Task: estimate the LC-ωPBE-D3(BJ)/SMD//B3LYP-D4 result for Si(OSiH₃)F₂–OSiH₃ + H2O (aqueous Si–O cleavage, SiO₂ cluster model) (6 further explicit waters, in pure water, an alternative to the lowest path found, associative path) (remark: this method missed its lab check).
Answer: Gibbs energy of activation at 25 °C taken as the largest increase from the reactants or any preceding minimum 46.2 kJ/mol